{"formula": "SSeV", "case": "2D form, biaxially strained in plane by -0.5%", "xc": "DFT-PBEsol", "electronic DOS in a window of about ±0.2 eV centered on the Fermi energy [states/eV per atom]": 0.683, "spin polarisation near the Fermi level [%]": -11.12, "largest atomic spin magnetic moment [μ_B]": 0.272, "E_strained − E_unstrained [meV atom⁻¹]": 0.538, "mean in-plane stress (σxx + σyy)/2 (negative in compression) [N/m]": -0.508}
{"formula": "intermetallic CoNiAu2Sn4", "sg": "P2/m", "case": "(100) biaxial strain, ε = +2%", "xc": "DFT-PBEsol", "electronic DOS in a window of about ±0.2 eV centered on the Fermi energy [states/eV per atom]": 0.501, "E_strained − E_unstrained [meV atom⁻¹]": 8.797, "average in-plane stress (σxx + σyy)/2 (tensile > 0) [GPa]": 3.695}